Calculated properties

amorphous HfO2 film surface with an areal OH density of 6.7/nm², inhibitor layer of (3-aminopropyl)triethoxysilane (bound by APTES + H* → SiC7H18NO2* + C2H6O), 1.19 nm² supercell / rev-vdW-DF2//r2SCAN+rVV10 (remark: r2SCAN+rVV10 missed its lab check on layers' densities and losses; one patch of a glass that a learned potential made) / saturation coverage (until sites run out or further molecules gain over 1.1 eV less than the first) 1.7 molecules per nm²